{"formula": "thallium(I) hexafluoroantimonate", "sg": "#166", "xc": "DFT (PBEsol)", "calculated band gap [eV]": 4.3}
{"formula": "Sc2In3GaN6", "sg": "C2/m", "xc": "vdW-DF-cx", "calculated smallest direct gap [eV]": 1.814}
{"formula": "MgCd₃S₂Se₂", "sg": "#160", "case": "-2% (0001) biaxial strain", "xc": "DFT (PBEsol)", "volume [Å³/atom]": 20}
{"formula": "Y₂ScCu₃O₆", "sg": "#12", "xc": "DFT (PBEsol)", "mean electronic relative permittivity": 5.396, "long-wavelength refractive index (mean over directions)": 2.323}